Calculated properties

## rutile stannic oxide, Li-for-Sn substitution, with the pure elements as reservoirs
r²SCAN with HSE06 band edges results
remark: not checked against measurements
defect formation energy E^f for a mid-gap Fermi level: 6.83 eV
defect charge state q (E$_F$ at midgap): -1 e

## the gas-phase reaction AlI3 + HF → AlFI2 + HI
PBE0-D3(BJ) results
size of the imaginary frequency along the reaction coordinate at the transition state: 657 1/cm
r‡(F···H), breaking: 1.310 Å
r‡(Al···I), breaking: 2.740 Å
d$_{TS}$(I-H), forming bond: 1.800 Å
d$_{TS}$(Al-F), forming bond: 1.764 Å

## wurtzite aluminum nitride, Au-for-Al substitution, charge -2, no free-carrier scattering, 1e20 defects/cm³
HSE06 (partly with r²SCAN force constants) + T-matrix and Boltzmann transport results
remark: the same calculation in r2SCAN missed its lab check on dopants that give free carriers; the defect's scattering is probably a little low; may not be converged in the phonon mesh; from a small supercell, whose images affect the defect strongly
300 K lattice thermal conductivity k$_{⊥c}$: 118 W/(m K)
lattice thermal conductivity along the c axis at 300 K: 114 W/(m K)

## amorphous Ga-Zn-O with Ga:Zn = 2:1, Ga atom (neighbours O at 1.83, 1.85, 1.85 and 1.89 Å; nearest metal Ga at 3.13 Å; 4.19 Å from the defect) at an O vacancy (charge +1; the missing O was bonded to 3 Ga; nearest metals Ga at 1.8 Å, Ga at 1.8 Å, Ga at 2.6 Å, Ga at 3.5 Å and Ga at 3.5 Å)
r2SCAN results
remark: not checked against measurements; a learned potential made the glass; this method's Ga and In couplings were 30 to 70% too small in two measured radicals; the isotropic part lacks core polarization; this form is never the stable one in HSE06
a$_{iso}$ for ⁶⁹Ga: 33.0 MHz
⁶⁹Ga hyperfine tensor principal component with the smallest absolute value: 31.3 MHz
principal ⁶⁹Ga HFCC (middle in magnitude): 31.7 MHz
gallium-69 principal hyperfine parameter A of largest magnitude: 35.9 MHz

## amorphous TiO$_2$ film surface with an areal OH density of 4.1/nm², reaction O-[C4H12NSi]* + Ti(NMe2)4 → O-Ti(NMe2)3* + [C4H12NSi]NMe2* (Ti(NMe2)4 = tetrakis(dimethylamido)titanium) at a full inhibitor layer of bis(dimethylamino)dimethylsilane (bound by SiMe2(NMe2)2 + H* → SiC4H12N* + C2H7N; 2.0 per nm²), 1.46 nm² cell, gas at 10 Pa
transition-state theory on optB88-vdW//r²SCAN+rVV10 results
remark: not checked against measurements; from a constrained structure, not a true saddle; one patch of a glass that a learned potential made; the product can fall back, so it assumes a further step that takes 1 s; the true top may be higher; with estimated vibrations
lg(r$_{net}$ / s⁻¹) per site, competing pathways excluded, T = 150 °C: -13.3
lg(r$_{net}$ / s⁻¹) per site, competing pathways excluded, T = 250 °C: -14.4
lg(r$_{net}$ / s⁻¹) per site, competing pathways excluded, T = 350 °C: -15.2

## gas-phase dissociation Ir(iPr-amd)(CO)⁻ → Ir(iPr-amd)⁻ (rearranged) + CO, iPr-amd: N,N'-diisopropylacetamidinato
ωB97M-V//ωB97X-D3(BJ) results
remark: not checked against measurements; far from the other functionals; includes a large, rough spin-orbit shift; a ground state's spin is unsure
ΔE$_{diss}$(0 K): 3.41 eV

## two-HF pathway for Si–O cleavage in the SiF$_3$-OSi(OH)$_3$ model of SiO$_2$ in aqueous solution, 3 further explicit waters, etchant at 1 mol/L, its parts already together, associative path
LC-ωPBE-D3(BJ)/SMD//B3LYP-D4 results
remark: this method missed its lab check
Gibbs free energy barrier at 25 °C (largest rise from the reactants or any preceding minimum): 40.6 kJ/mol
common logarithm of the transition-state theory (TST) rate per bond per second with 1 molar pre-associated etchant at 25 °C: 5.7

## monoclinic tungstic oxide in P2$_1$/c, #14, C at an interstitial site
r2SCAN results
QTAIM charge of the C atom with the defect in the +4 charge state: 2.36 e

## 4H-silicon carbide in P6$_3$mc, #186, Y-for-Si substitution, in its lowest form at each charge
DD-r²SCAN results
remark: the spin is unsure; not checked against measurements
V$_{rel}$ (q = +1, E$_F$ = VBM): 13.6 Å3
charge-state +1 relaxation volume, Fermi level pinned to the conduction band edge: 14.1 Å3
rate of change of the formation energy with equibiaxial tensile strain in (001), charge +1, Fermi level at the top of the valence band: -437 meV/%
strain sensitivity of the defect formation energy under [100] uniaxial tensile stress, signed minimum over orientations (q = +1, Fermi level at VBM): -180 meV/%
upper limit over orientations of the formation energy vs. tensile strain slope, uniaxial stress along [100], charge +1, Fermi energy at the valence band edge: -171 meV/%

## gaseous FeI⁺, cation of: iron monoiodide
ωB97M-V//ωB97X-D3(BJ) results
spin multiplicity of the lowest electronic state: 5

## bare W(110), one impact of a neutral 5 eV Cl atom, incident along the normal, aimed at a point 0.1 Å from the highest W atom, on a line that passes 0.10 Å from W at the top and 1.48 Å from W 2.1 Å below the top, slab at 0 K, depths below the host's highest atom, negative above it
r²SCAN molecular dynamics results
remark: one trajectory, not a mean
slab kinetic energy at 62.2 fs: 1.66 eV
slab kinetic energy at 106.9 fs: 0.83 eV

## gas-phase DEA reaction AlCl2Br + e⁻ → AlClBr + Cl⁻
r²SCAN-D4//ωB97X-D3(BJ) results
remark: not checked against measurements
0 K thermochemical limit for the reaction: 1.26 eV